| formula | symmetry | theory | result |
|---|---|---|---|
| Pt4Pd3Al | I4/mmm | AM05 | cell volume per atom 14.5 Å³ per atom |
| FeB2 | Pmmn | LDA | heat of formation -0.32 eV/atom |